Simulation summary

Formula  Space group  Method  Calculated band gap [eV]
W2Mo2S3Se5  P3m1  PBE+D3(BJ)  0.53
Sc$_{2}$InGaSe$_{6}$  #164  AM05  0.00